| compound | symmetry | functional | remark | energy of mixing from AlB3PAs3 and AlB3PSb3 in the Pm structure [meV/atom] |
|---|---|---|---|---|
| monoclinic Al2B6P2Sb5As | Cm | r²SCAN | doubtful: the cell and its end members may not have kept one structure | -18.50 |